Calculated properties

[HISS] hexagonal Nb₅Ge₃ in P6₃/mcm, #193, Oᵢ⁰ center, periodic cell with 32 atoms: electronic density of states near the Fermi level (within about 0.4 eV) = 0.434 states/eV per atom
[BLYP] orthorhombic ordered MnAl₂.₅Ga₀.₅ in Cmmm, #65: electronic density of states near the Fermi level (within about 0.4 eV) = 0.407 states/eV per atom, degree of spin polarisation around EF = 13.46 %, largest local magnetic moment (spin contribution) = 1.870 μ_B
[TASK] hexagonal vanadium monosulfide in P6̄m2, #187: electronic density of states near the Fermi level (within about 0.4 eV) = 0.662 states/eV per atom
[WC] BaPdGe in P213: electronic density of states near the Fermi level (within about 0.4 eV) = 0.336 states/eV per atom
[r²SCAN] AgZnIn in P3m1: electronic density of states near the Fermi level (within about 0.4 eV) = 0.329 states/eV per atom
[r²SCAN] Pd7GaAs2 in I4/mmm, neutral Pd interstitial, 30-atom cell: electronic density of states near the Fermi level (within about 0.4 eV) = 0.358 states/eV per atom
[HISS] B1 indium arsenide, Feᵢ⁰ center, periodic cell with 32 atoms: electronic density of states near the Fermi level (within about 0.4 eV) = 0.349 states/eV per atom, degree of spin polarisation around EF = 7.92 %, total magnetization of the cell = 4.014 μ_B, largest local magnetic moment (spin contribution) = 3.281 μ_B
[r2SCAN+SOC] D024 TiPt₃, Sn(Ti) center (site 2 of 2), sublattice concentration 1/8 (remark: doubtful: the average over energy may be far from the value at the Fermi level itself, and can even change the other way): electronic density of states near the Fermi level (within about 0.4 eV) = 0.464 states/eV per atom
[GGA-PBEsol] orthorhombic PbSn₂HgTe₄ in Pmmm, #47 (remark: doubtful): electronic density of states near the Fermi level (within about 0.4 eV) = 0.294 states/eV per atom
[HSE] tetragonal WPt₆Zn in P4/mmm, #123, V(Zn)⁰ center, periodic cell with 32 atoms: electronic density of states near the Fermi level (within about 0.4 eV) = 0.406 states/eV per atom
[r2SCAN+D3(BJ)] tetragonal VMo₅Ge₂ in P4̄m2, #115, Ge(Mo)⁰ center (next to 2 V), periodic cell with 32 atoms: electronic density of states near the Fermi level (within about 0.4 eV) = 0.527 states/eV per atom
[GGA-PBEsol] monoclinic ordered Mg₁.₇₅Cd₀.₂₅Rh in C2/m, #12, small pair separation: electronic density of states near the Fermi level (within about 0.4 eV) = 0.439 states/eV per atom, E(pair) − E(isolated defects) = 0.018 eV